| compound | space group | theory | result |
|---|---|---|---|
| tungsten sulfide selenide | P-3m1, #164 | r²SCAN+rVV10 | basal-plane hole effective mass 0.67 m0; hole effective mass along the c axis 1.6 m0 |
| ZnCaSi2N4 | I-4, #82 | DFT-r2SCAN | basal-plane hole effective mass 2.8 m0; hole effective mass along the c axis 10 m0 |
| Ti4Cr2Ba2O13 | C2/m, #12 | r²SCAN+U | hole effective mass along the c axis 9.7 m0; hole effective mass along a* 45 m0 |
| PdFe2CsCl8 | C2/m, #12 | r²SCAN+U+rVV10 | b-axis hole effective mass 1.5 m0 |
| NaRuO5As | C2/c, #15 | DFT-r2SCAN | hole effective mass along a* 4.3 m0; b-axis hole effective mass 8.6 m0; hole effective mass along the c axis 13 m0 |
| Mg3AsP | P21/m | r²SCAN+rVV10 | b-axis hole effective mass 0.41 m0; hole mass along an axis tilted 2° from [101] 3.0 m0; hole mass along an axis tilted 21° from [10−1] 4.9 m0 |
| C14H18ClNO2 | P-1 | r²SCAN+rVV10 | m_h* (∥ a) 2.1 m0 |
| C12H13BF2O4 | P-1, #2 | r²SCAN+rVV10 | hole mass along an axis tilted 6° from [1−10] 9.6 m0 |
| GaCsH4 | P4_2/nmc, #137 | DFT-r2SCAN | basal-plane hole effective mass 2.0 m0; hole effective mass along the c axis 18 m0 |
| Ba2Si2O5(OH)2·H2O | Fdd2, #43 | DFT-r2SCAN | m_h* (∥ a) 6.1 m0; hole effective mass along the c axis 15 m0 |
| CrMgSi2O6 | P2_1/c, #14 | r²SCAN+U | b-axis hole effective mass 9.8 m0 |
| LaAgCsBr5 | C2/c, #15 | r²SCAN+rVV10 | hole effective mass at 10 degrees from the crystallographic a direction 1.5 m0; hole effective mass at 10° from the c* axis 3.1 m0; b-axis hole effective mass 4.0 m0 |
| Zr2TiPt4Sb4 | I-42m | DFT-r2SCAN | basal-plane hole effective mass 0.33 m0 |
| CdCoIO6 | P312 | DFT-r2SCAN | basal-plane hole effective mass 12 m0; hole effective mass along the c axis 14 m0 |
| ZnK2SiTe4 | I-42m, #121 | r²SCAN+rVV10 | basal-plane hole effective mass 0.60 m0; hole effective mass along the c axis 0.87 m0 |
| AuNaRbH3 | P6_3/mmc, #194 | DFT-r2SCAN | basal-plane hole effective mass 0.81 m0; hole effective mass along the c axis 1.9 m0 |
| Al2CuAc3O9 | P-3m1, #164 | DFT-r2SCAN | basal-plane hole effective mass 1.2 m0; hole effective mass along the c axis 3.4 m0 |
| MgBa2S3 | Pnma, #62 | r²SCAN+rVV10 | hole effective mass along the c axis 0.76 m0; m_h* (∥ a) 1.7 m0; b-axis hole effective mass 4.2 m0 |
| Bi2SeS2 | Immm, #71 | r²SCAN+rVV10 | b-axis hole effective mass 0.14 m0; hole effective mass along the c axis 0.78 m0; m_h* (∥ a) 0.84 m0 |
| C18H16 | P2_1/c, #14 | r²SCAN+rVV10 | b-axis hole effective mass 5.0 m0; hole effective mass at 29° from the c* axis 6.3 m0; hole mass along an axis tilted 6° from [10−1] 20 m0 |
| dipotassium hexafluororhenate | P-3m1, #164 | DFT-r2SCAN | basal-plane hole effective mass 14 m0 |
| AgLiCs2Cl4 | P4mm, #99 | r²SCAN+rVV10 | basal-plane hole effective mass 1.3 m0 |
| sodium lanthanum titanate | Pmn2_1, #31 | DFT-r2SCAN | m_h* (∥ a) 3.2 m0; hole effective mass along the c axis 3.3 m0; b-axis hole effective mass 4.4 m0 |
| HfMgSr2S5 | Cmc2_1, #36 | DFT-r2SCAN | hole effective mass along the c axis 0.48 m0; m_h* (∥ a) 1.6 m0; b-axis hole effective mass 2.0 m0 |